reduced-density amorphous InGaZnO$_{4}$ (ρ = 5.53 g cm⁻³), O atom (bonded to 1 In and 2 Ga; 2.73 Å from the defect) at an O vacancy holding two H (charge +2; as one H on metal and a hydroxyl; the missing O was bonded to 2 In and 2 Zn; nearest metals In at 1.9 Å, In at 2.1 Å, Zn at 2.4 Å, Zn at 3.1 Å and Ga at 3.6 Å) by HSE06 on r²SCAN geometries (remark: such values missed their lab check; a learned potential made the glass) -> ¹⁷O QCC (C_Q) 6.00 MHz
amorphous InGaZnO_x (In/Ga/Zn molar ratio 1/3/2), O atom (bonded to 3 Ga; 3.69 Å from the defect) at an O vacancy holding one H (charge -1; as H on metal; the missing O was bonded to 2 In and 1 Ga; nearest metals In at 1.4 Å, In at 1.8 Å, Ga at 2.3 Å, Zn at 3.4 Å and Zn at 3.4 Å) by LAK on r²SCAN geometries (remark: such values missed their lab check; a learned potential made the glass; metals trap two of the electrons, and in HSE06 such forms are almost never as stable as charge +1) -> ¹⁷O QCC (C_Q) 5.67 MHz
amorphous InGaZnO_x (In/Ga/Zn molar ratio 2/1/1), O atom (bonded to 3 In and 1 Zn at 1.93 to 2.49 Å), pristine structure from quench run 2 by HSE06 on r²SCAN geometries (remark: such values missed their lab check; a learned potential made the glass) -> ¹⁷O QCC (C_Q) 1.83 MHz
amorphous InGaZnO_x (In/Ga/Zn molar ratio 1/1/2), O atom (bonded to 1 In, 2 Ga and 1 Zn at 1.88 to 2.32 Å), pristine structure from quench run 1 by LAK on r²SCAN geometries (remark: such values missed their lab check; a learned potential made the glass) -> ¹⁷O QCC (C_Q) -2.39 MHz
In-Ga-O in the amorphous phase (In:Ga at. ratio 1:2), O atom (bonded to 1 In and 2 Ga; 3.01 Å from the defect) at an O vacancy (charge 0; the missing O was bonded to 1 In and 2 Ga; nearest metals Ga at 1.6 Å, Ga at 1.8 Å, In at 2.2 Å, Ga at 3.2 Å and Ga at 3.5 Å) by r²SCAN (remark: such values missed their lab check; a learned potential made the glass) -> ¹⁷O QCC (C_Q) 4.07 MHz, η (EFG) 0.33
amorphous Ga-Zn oxide (Ga:Zn = 5:1), O atom (bonded to 3 Ga at 1.84 to 2.15 Å), defect-free, quenched sample 1 by HSE06 on r²SCAN geometries (remark: such values missed their lab check; a learned potential made the glass) -> ¹⁷O QCC (C_Q) 6.09 MHz
In-Zn-O in the amorphous phase (In:Zn at. ratio 1:3), O atom (bonded to 2 In and 1 Zn at 1.95 to 2.25 Å), pristine structure from quench run 1 by r²SCAN with semicore states (remark: such values missed their lab check; a learned potential made the glass) -> ¹⁷O QCC (C_Q) -4.68 MHz
amorphous InGaZnO_x (In/Ga/Zn molar ratio 5/1/3), O atom (bonded to 2 In and 1 Ga at 1.83 to 2.21 Å), pristine structure from quench run 3 by LAK on r²SCAN geometries (remark: such values missed their lab check; a learned potential made the glass) -> ¹⁷O QCC (C_Q) 2.41 MHz